Calculated properties

BeMg₃Se₄ (space group R3m, no. 160) by DFT-r2SCAN => volume 24.0 Å³/atom